Computed values

1. MgAs4Se8 in No. 12: r2SCAN+D3(BJ) density 4.979 g/cm³, mean distance to the nearest neighbour 2.488 Å, lattice constant a 13.30 Å, lattice constant b 7.305 Å, lattice constant c 8.466 Å, β of the conventional cell 129.2 °
2. Sc2PdPt in P4/mmm: r2SCAN density 9.105 g/cm³, mean distance to the nearest neighbour 2.848 Å, mean distance from the Pt site to its 14 nearest neighbours 3.035 Å
3. PuIn2 in Cmmm: PBEsol (remark: not the ground state) density 11.07 g/cm³, mean distance to the nearest neighbour 3.008 Å, lattice constant a 5.076 Å, lattice constant b 8.831 Å, lattice constant c 3.171 Å, mean distance from the In site to its 11 nearest neighbours 3.198 Å
4. Ni3Ga in I4/mmm: r2SCAN density 9.229 g/cm³, mean distance to the nearest neighbour 2.469 Å, lattice constant a 3.642 Å, lattice constant c 6.669 Å, mean distance from the Ga site to its 12 nearest neighbours 2.504 Å
5. Ga3Se4 in No. 166: r2SCAN+D3(BJ) density 5.856 g/cm³, mean distance to the nearest neighbour 2.538 Å, lattice constant a 3.734 Å, lattice constant c 36.99 Å, mean distance from the Ga site to its 6 nearest neighbours 2.651 Å
6. In2MnSn2S6 in No. 12: PBEsol density 4.893 g/cm³, mean distance to the nearest neighbour 2.591 Å, lattice constant a 6.865 Å, lattice constant b 11.42 Å, lattice constant c 6.545 Å, β of the conventional cell 109.1 °
7. TaCrIr6 in No. 123: r2SCAN density 19.95 g/cm³, mean distance to the nearest neighbour 2.706 Å, lattice constant a 5.469 Å, lattice constant c 3.857 Å, mean distance from the Ta site to its 12 nearest neighbours 2.749 Å
8. Ta4Ag in No. 87: r2SCAN density 15.35 g/cm³, mean distance to the nearest neighbour 2.819 Å, lattice constant a 7.245 Å, lattice constant c 3.427 Å, mean distance from the Ta site to its 14 nearest neighbours 3.046 Å
9. CuNi3Au3In3 in No. 156: r2SCAN density 11.61 g/cm³, mean distance to the nearest neighbour 2.582 Å, lattice constant a 4.284 Å, lattice constant c 10.57 Å, mean distance from the Cu site to its 11 nearest neighbours 2.726 Å
10. Nb2In in No. 63: PBEsol density 8.962 g/cm³, mean distance to the nearest neighbour 2.839 Å, lattice constant a 3.493 Å, lattice constant b 13.81 Å, lattice constant c 4.618 Å, mean distance from the Nb site to its 12 nearest neighbours 3.016 Å
11. Ca2Zr2S3O3 in No. 42: PBEsol density 3.827 g/cm³, mean distance to the nearest neighbour 2.240 Å, lattice constant a 8.725 Å, lattice constant b 10.22 Å, lattice constant c 7.917 Å, mean distance from the Zr site to its 2 nearest neighbours 2.012 Å
12. CuSc2AlO5 in No. 156: r2SCAN+rVV10 density 4.216 g/cm³, mean distance to the nearest neighbour 1.998 Å, lattice constant a 3.105 Å, lattice constant c 12.29 Å, mean distance from the Sc site to its 3 nearest neighbours 1.968 Å
13. CaSc2TiP4 in No. 10: r2SCAN density 3.287 g/cm³, mean distance to the nearest neighbour 2.626 Å, lattice constant a 6.496 Å, lattice constant b 3.762 Å, lattice constant c 6.593 Å, β of the conventional cell 108.9 °
14. AlZn2SbO6 in R3: PBEsol density 6.155 g/cm³, mean distance to the nearest neighbour 1.942 Å, lattice constant a 5.112 Å, lattice constant c 13.43 Å, mean distance from the Al site to its 6 nearest neighbours 1.929 Å
15. Zr2Nb2FeCo in No. 90: PBEsol density 8.226 g/cm³, mean distance to the nearest neighbour 2.571 Å, lattice constant a 6.124 Å, lattice constant c 5.200 Å, mean distance from the Nb site to its 15 nearest neighbours 3.025 Å
16. Ag2Au6GeSb in No. 5: PBEsol density 14.92 g/cm³, mean distance to the nearest neighbour 2.866 Å, lattice constant a 5.012 Å, lattice constant b 14.74 Å, lattice constant c 5.030 Å, β of the conventional cell 107.5 °